Calculated properties

formula  space group  system  functional  remark  maximum zone-center phonon frequency (no LO-TO splitting) [1/cm]
Co₂WTa₃  Fmm2, #42  under biaxial strain of -0.75% in the (001) plane  EAM (force field)  without LO-TO splitting  324
Sb₄O₂S₂TeSe  Cm, #8  -  rVV10  without LO-TO splitting  540
PbOsNbLi  F4̄3m, #216  in the unit cell of LiNbOsSn  r²SCAN  without LO-TO splitting  396
ordered CsMgP₀.₅As₀.₅  P4mm, #99  -  PET-OMAD-S (machine-learned potential)  without LO-TO splitting  304
CdPb₂S₃  Immm, #71  -  PET-MAD-S 1.6 (machine-learned potential)  without LO-TO splitting  232
Ge4CuSSe4  R3m  -  PBEsol  without LO-TO splitting  320
hcp nickel  -  -  PET-OMat-S (machine-learned potential)  without LO-TO splitting  292
V4WC4  I4/m  -  GFN1-xTB (tight binding)  without LO-TO splitting  689
Rb2Ag2SeTe  P-6m2  -  PET-MAD-S 1.6 (machine-learned potential)  without LO-TO splitting  156
B₂PAs  P4̄m2, #115  under 4 GPa  PBEsol  without LO-TO splitting  776
TaGeP  P4/nmm, #129  -  r²SCAN  without LO-TO splitting  360
Al₂Ca₂Se₅  P3̄m1, #164  under biaxial strain of +0.5% in the (0001) plane  r2SCAN+D3(BJ)  without LO-TO splitting  473